DFT results

| Formula | System | Theory | Remark | Distance from the Na atom to its nearest neighbour, N (charge +1) [Å] | Displacement of the Na atom from the lattice site (charge +1) [Å] |
|---|---|---|---|---|---|
| α-Si3N4 | sodium atom occupying a silicon lattice site (NaSi), substitutional on Wyckoff letter c (multiplicity 6), nitrogen coordination number 4, mean neighbour distance 1.74 Å | HSE06 | this charge state isn't settled | 2.30 | 2.26 |